Simulation summary

Crystal	Case	Theory	Remark	Core-electron binding energy shift ΔCEBE of O 1s from the O mean in the defect-free film [eV]
a-InGaZnO4 (low density, 5.24 g/cc)	O atom (of a hydroxyl; neighbours Ga at 1.88 Å (which has 4 O), In at 2.18 Å (6 O); H at 0.969 Å; 0.97 Å from the defect) at interstitial H (charge +1; as a hydroxyl; nearest metals Ga at 2.4 Å, In at 2.6 Å, Zn at 2.7 Å, Ga at 2.9 Å and Zn at 3.4 Å)	HSE06 ΔSCF on r2SCAN geometries	a learned potential made the glass; without the cell's charged background, about 0.2 eV higher per unit of positive charge	2.20